{"compound": "Sc3AgAu2", "space_group": "P-3m1", "method": "DFT-r2SCAN", "formation energy [eV/atom]": -0.67}
{"compound": "Zr5Hg3", "space_group": "P4/mmm", "method": "DFT-r2SCAN", "formation energy [eV/atom]": -0.21}
{"compound": "KCrO3F", "space_group": "P1", "method": "DFT-r2SCAN", "formation energy [eV/atom]": -2.19}
{"compound": "Ag2PdGaF6", "space_group": "P-1", "method": "DFT-r2SCAN", "formation energy [eV/atom]": -1.81}
{"compound": "PbAs2O4", "space_group": "P21/c", "method": "DFT-r2SCAN", "formation energy [eV/atom]": -1.34}
{"compound": "MnPd2Ag", "space_group": "P4/mmm", "method": "DFT-r2SCAN", "formation energy [eV/atom]": -0.31}
{"compound": "ScNiRhSi3", "space_group": "I4/mmm", "method": "DFT-r2SCAN", "formation energy [eV/atom]": -0.79}
{"compound": "PbFe2PaO8", "space_group": "I-4m2", "method": "r²SCAN+U", "formation energy [eV/atom]": -1.95}
{"compound": "SrIrF6", "space_group": "Fm-3m", "method": "DFT-r2SCAN", "formation energy [eV/atom]": -2.64}
{"compound": "FeNi4Ir2", "space_group": "C2/m", "method": "DFT-r2SCAN", "formation energy [eV/atom]": -0.02}
{"compound": "La6Mg5Zn", "space_group": "Cmmm", "method": "DFT-r2SCAN", "formation energy [eV/atom]": -0.15}
{"compound": "TiCo3P2", "space_group": "C2/m", "method": "DFT-r2SCAN", "formation energy [eV/atom]": -0.71}
{"compound": "Ti2CuAs3", "space_group": "P-4m2", "method": "DFT-r2SCAN", "formation energy [eV/atom]": -0.61}
{"compound": "Co3W(PO4)6", "space_group": "P1", "method": "r²SCAN+U", "formation energy [eV/atom]": -1.92}
{"compound": "La5Rh2", "space_group": "C2/c", "method": "DFT-r2SCAN", "formation energy [eV/atom]": -0.54}
{"compound": "Ba2Ag2Zn3", "space_group": "C2/m", "method": "DFT-r2SCAN", "formation energy [eV/atom]": -0.23}